formula; symmetry; case; theory; remark; formation energy [eV]
Y₂Pt₅Cu₅; Pmmm, no. 47; neutral copper-on-yttrium antisite (Cu_Y) (18-fold site), 24-atom supercell, elemental reference states; r2SCAN+SOC; doubtful: it includes the strain energy of another functional's geometry; 4.59
Sr₂FeAs₂O₆; C2/m, no. 12; neutral missing strontium atom (v_Sr), 33-atom supercell, elemental reference states; r²SCAN; -; 3.61
In₄Al₃As₄Sb₃; Imm2, no. 44; neutral antimony-on-arsenic antisite (Sb_As) (site 1 of 4), 28-atom supercell, elemental reference states; HSE; doubtful: it includes the strain energy of another functional's geometry; 0.46
Ag₁₂InSn₃; P4/mmm, no. 123; neutral missing silver atom (v_Ag) (site 2 of 5), 32-atom supercell, elemental reference states; vdW-DF; doubtful: it includes the strain energy of another functional's geometry; 0.14
Cu2HgSnSe3Te; Cm; neutral Sn vacancy, 32-atom cell, from the pure elements; r²SCAN; -; 2.46
NaScAs₂O₇; C2, no. 5; neutral missing oxygen atom (v_O) (site 1 of 4), 33-atom supercell, elemental reference states; r2SCAN+D3(BJ); -; 3.04
K₂Zn₃O₄; C2/c, no. 15; neutral interstitial hydrogen (Hᵢ), 36-atom supercell, elemental reference states; MACE-MPA-0 (machine-learned potential); -; 0.09
Rb2CaCdF6; Fm-3m; neutral Cd vacancy, 40-atom cell, from the pure elements; r²SCAN; -; 9.60
Hf₂Sn₂S₇Se; Pm, no. 6; neutral selenium-on-tin antisite (Se_Sn) (next to 6 S), 24-atom supercell, elemental reference states; r²SCAN; doubtful: it includes the strain energy of another functional's geometry; 2.33
PbSn4S5; I4; neutral Sn-on-S antisite (next to 1 Pb and 5 Sn), 30-atom cell, from the pure elements; GGA-PBEsol; -; 2.00
La₂Pd₄P₃; C2, no. 5; neutral missing palladium atom (v_Pd) (4-fold site), 36-atom supercell, elemental reference states; SevenNet-l3i5 (machine-learned potential); -; 1.07
Zn₁₀STe₉; P1, no. 1; neutral missing tellurium atom (v_Te) (site 6 of 9), 40-atom supercell, elemental reference states; optB86b-vdW; doubtful: it includes the strain energy of another functional's geometry; 2.86
Hf₃S₂Se₃Te; Cm, no. 8; neutral tellurium self-interstitial (Teᵢ), 27-atom supercell, elemental reference states; N12; doubtful: it includes the strain energy of another functional's geometry; 2.02
YMnVSi₂; I4̄m2, no. 119; neutral missing vanadium atom (Va_V), 25-atom supercell, elemental reference states; r²SCAN; doubtful; 1.60
TaMo₂CN₂; P6̄m2, no. 187; neutral missing tantalum atom (v_Ta), 24-atom supercell, elemental reference states; r²SCAN; -; 2.69
Tl₂Au₄S₃; Pmmn, no. 59; neutral missing thallium atom (v_Tl), 36-atom supercell, elemental reference states; LDA; doubtful: it includes the strain energy of another functional's geometry; 1.99
La6AsP2Te3; P-1; neutral P interstitial, 36-atom cell, from the pure elements; PET-OMAD-S (machine-learned potential); -; 0.43
Ta₂Ti₃C₅; R3̄m, no. 166; neutral missing carbon atom (v_C) (next to 3 Ta and 3 Ti), 40-atom supercell, elemental reference states; HSE; doubtful: it includes the strain energy of another functional's geometry; 0.88
Pt₂CuZn; P4/mmm, no. 123; neutral zinc-on-platinum antisite (Zn_Pt), 32-atom supercell, elemental reference states; GGA-PBEsol; -; -0.19
scheelite-type UGeO₄; -; neutral germanium-on-uranium antisite (Ge_U), 24-atom supercell, elemental reference states; GGA-PBEsol; -; 5.07
TaNb3C2; Pmn21; neutral Nb vacancy (site 1 of 3), 24-atom cell, from the pure elements; HSE; doubtful: it includes the strain energy of another functional's geometry; 5.58
Zr7C3N4; C2/m; neutral Zr vacancy (site 1 of 4), 42-atom cell, from the pure elements; HSE; doubtful: it includes the strain energy of another functional's geometry; 6.32
Ba2Se3S; P1; neutral Se vacancy (site 2 of 3), 36-atom cell, from the pure elements; OFR2; doubtful: it includes the strain energy of another functional's geometry; 0.95
CaMn2NAs; Cmcm; neutral Ca vacancy, 30-atom cell, from the pure elements; r²SCAN; -; 4.51
Y₆InTe₅; C2/m, no. 12; neutral missing yttrium atom (v_Y) (site 1 of 2), 36-atom supercell, elemental reference states; r2SCAN+SOC; doubtful: it includes the strain energy of another functional's geometry; 1.23
Hf₂WSi₃C₆; P3m1, no. 156; neutral carbon-on-silicon antisite (C_Si) (site 2 of 3), 36-atom supercell, elemental reference states; MS2; doubtful: it includes the strain energy of another functional's geometry; 4.93
Y₈Si₃Te₃Se; R3̄m, no. 166; neutral missing silicon atom (v_Si), 30-atom supercell, elemental reference states; r²SCAN; -; 2.68
Ta₂Nb₄As₃P₃; Imm2, no. 44; neutral missing arsenic atom (v_As) (site 1 of 3), 48-atom supercell, elemental reference states; mBEEF; doubtful: it includes the strain energy of another functional's geometry; 4.13
Hf₄SnC₂Bi; P6̄m2, no. 187; neutral bismuth-on-hafnium antisite (Bi_Hf) (site 1 of 2), 32-atom supercell, elemental reference states; MS-B86bl; doubtful: it includes the strain energy of another functional's geometry; 4.85
Ti₄V₃C₂N₅; P1̄, no. 2; neutral missing titanium atom (Va_Ti) (site 1 of 2), 28-atom supercell, elemental reference states; HSE; doubtful: it includes the strain energy of another functional's geometry; 3.73
TaMo2; P-3m1; neutral B interstitial, 36-atom cell, Mo-rich; r2SCAN+SOC; doubtful: it includes the strain energy of another functional's geometry; 1.25
KNaSmNbO₅; P4/nmm, no. 129; neutral sodium-on-potassium antisite (Na_K), 36-atom supercell, elemental reference states; PET-OMat-S (machine-learned potential); -; 0.32